DFT results

According to GGA-PBEsol, a neutral missing Si atom in tetragonal Cr5MnSi2 (P-4m2) (32-atom cell, from the pure elements) has a defect formation energy of 3.90 eV. According to GGA-PBEsol, neutral interstitial Cs in orthorhombic Cs2TiSb2 (Ibam) (30-atom cell, from the pure elements) has a defect formation energy of 0.12 eV. At the r2SCAN meta-GGA level, a neutral V vacancy (site 2 of 4) in Hf3NbV8 (Cm) (36-atom cell, from the pure elements) shows a defect formation energy of 1.84 eV. According to HSE06 hybrid DFT, a neutral F interstitial in monoclinic In7As5Sb2 (Cm) (42-atom cell, from the pure elements) (remark: doubtful: it includes the strain energy of another functional's geometry) has a defect formation energy of -2.13 eV. At the DFT-LDA level, a neutral Ni vacancy in NiSi2 (I4/mmm) (under -0.75% of biaxial strain in the (001) plane, 24-atom cell, Ni-rich) (remark: doubtful: it includes the strain energy of another functional's geometry) shows a defect formation energy of 2.57 eV. At the optB88-vdW level, a neutral missing Se atom (site 2 of 4) in triclinic ordered HfS0.25SeTe0.75 (P1) (24-atom cell, from the pure elements) (remark: doubtful: it includes the strain energy of another functional's geometry) shows a defect formation energy of 3.94 eV. According to GGA-PBEsol, neutral interstitial C in orthorhombic GeSi7C7Sn (Pmm2) (32-atom cell, from the pure elements) (remark: doubtful) has a defect formation energy of 3.21 eV. At the GGA-PBEsol level, a neutral Co-on-Ru antisite in RuIrCo (I4mm) (27-atom cell, from the pure elements) shows a defect formation energy of 0.18 eV. At the r2SCAN+rVV10 level, a neutral Ge vacancy (next to 2 Co and 2 Ru) in La2Co3RuGe4 (P-4m2) (30-atom cell, from the pure elements) (remark: doubtful: it includes the strain energy of another functional's geometry) shows a defect formation energy of 3.31 eV. At the MACE-MPA-0 (machine-learned potential) level, a neutral Sr antisite on the Ba site in monoclinic Ba2SrB2O6 (C2/m) (33-atom cell, from the pure elements) shows a defect formation energy of 0.07 eV. According to HSE06 hybrid DFT, a neutral Au-on-Ni antisite in ScNi4Au (F-43m) (24-atom cell, from the pure elements) (remark: doubtful: it includes the strain energy of another functional's geometry) has a defect formation energy of 0.18 eV. At the SevenNet-l3i5 (machine-learned potential) level, a neutral Ni vacancy (site 5 of 5) in MnFeNi14 (P4/mmm) (32-atom cell, from the pure elements) shows a defect formation energy of 1.30 eV. According to HSE06 hybrid DFT, a neutral Al vacancy (site 2 of 5) in InGaAl5P7 (R3m) (42-atom cell, from the pure elements) (remark: doubtful: it includes the strain energy of another functional's geometry) has a defect formation energy of 3.95 eV. At the GGA-PBEsol level, neutral interstitial Al in orthorhombic LaCu4Al8 (Immm) (26-atom cell, from the pure elements) (remark: doubtful: a label or description may not fit the structure that was computed) shows a defect formation energy of 2.66 eV. At the GGA-PBEsol level, a neutral H interstitial in monoclinic ordered Ga0.125Al0.875P0.875As0.125 (Cm) (32-atom cell, from the pure elements) shows a defect formation energy of 1.59 eV. According to SOGGA, a neutral C interstitial in tetragonal PtCu6 (I4/mmm) (35-atom cell, Pt-rich) (remark: doubtful: it includes the strain energy of another functional's geometry) has a defect formation energy of 1.66 eV. According to SevenNet-l3i5 (machine-learned potential), a neutral H interstitial in rhombohedral MgPt2Zn2Ga2 (R-3m) (28-atom cell, from the pure elements) (remark: doubtful) has a defect formation energy of 0.40 eV. According to r2SCAN meta-GGA, a neutral Al vacancy (next to 6 Al, 2 Cu and 2 Pt) in Pt3Cu2Al10 (I4/mmm) (30-atom cell, from the pure elements) has a defect formation energy of 2.39 eV. According to GGA-PBEsol, a neutral Mg antisite on the In site (site 1 of 2) in monoclinic Mg3In2SnO8 (Cm) (28-atom cell, from the pure elements) has a defect formation energy of 0.04 eV. According to GGA-PBEsol, a neutral Al vacancy in Pt3NiCuAl3 (R3) (32-atom cell, from the pure elements) has a defect formation energy of 2.86 eV. According to HSE06 hybrid DFT, a neutral missing N atom (site 1 of 2) in monoclinic ScInAlN3 (C2/c) (36-atom cell, from the pure elements) (remark: doubtful: it includes the strain energy of another functional's geometry) has a defect formation energy of 3.34 eV. At the SCAN+rVV10 level, neutral interstitial P in triclinic La6AsP2Te3 (P-1) (36-atom cell, from the pure elements) (remark: doubtful: it includes the strain energy of another functional's geometry) shows a defect formation energy of 1.22 eV. According to HSE06 hybrid DFT, a neutral Cu antisite on the Pt site (next to 8 Al, 1 Cu and 2 Pt) in triclinic Pt4Cu2Al9 (P-1) (30-atom cell, from the pure elements) (remark: doubtful: it includes the strain energy of another functional's geometry) has a defect formation energy of 2.41 eV. At the DFT-LDA level, a neutral missing Ga atom in orthorhombic PdCuGaO4 (Imma) (28-atom cell, from the pure elements) (remark: doubtful: it includes the strain energy of another functional's geometry) shows a defect formation energy of 6.41 eV.